First-principles data

FE PbZr0.5Ti0.5O3 (tetragonal, P4mm, (001) orientation) contacted on both sides by TiN(001) electrodes shorted together (16 cation planes thick, ending in (Zr,Ti)O2 below and PbO above, ordered alloy, rock-salt TiN strained to fit the film, abrupt single-domain model, at the bottom electrode) was studied in RPBE on r2SCAN+rVV10 geometries (remark: the same calculation in r2SCAN+rVV10 missed its lab check; the electrode is strained by up to 5.5%; sensitive to spin; a band edge may be pinned at the Fermi level; carriers spilled into the film in r2SCAN+rVV10, so barriers and fields reflect a pinned band edge, not the interface; electrons in the film probably pin an interface's barrier; includes any change in the interface's bonding), where its n-type SBH difference between polarization states (away from minus toward the electrode) equals 0.55 eV.